Calculated properties

At the HSE level, tetragonal KRb2F3 [I4/mmm, #139] shows a heat of formation of -2.48 eV atom⁻¹.